First-principles data

adsorbate-free Ru(0001), surface Ru atom (bonded to 9 Ru, and to Si of the adsorbate; 0.1 Å above the adsorbate-free surface's top heavy atom; one of 2 alike) beside the adsorbed product of the step SiMe3* → SiMe2* + Me* (earlier: SiMe3(NMe2) dissociates at its bond to NMe2), coverage 0.99 per nm² | PBEsol ΔSCF on r2SCAN+rVV10 geometries (remark: its lab check passed, but had no case like this; the product may have lower forms) | Ru 3d5/2 core-level binding energy (CLBE, Fermi-level reference, aligned to one measured peak) 279.56 eV | Ru 3d5/2 CLS relative to the substrate component -0.43 eV
clean RuAl(110), surface Ru atom (bonded to 6 Al and 4 Ru, and to Br of the adsorbate; 0.1 Å above the adsorbate-free surface's top heavy atom) beside intact adsorbed HBr, coverage 1.00 per nm² | r2SCAN ΔSCF on r2SCAN+rVV10 geometries (remark: its lab check passed, but had no case like this; its calibration, in a metal, may not carry over; at best metastable, as a reacted form is lower) | Ru 3d5/2 core-level binding energy (CLBE, Fermi-level reference, aligned to one measured peak) 278.74 eV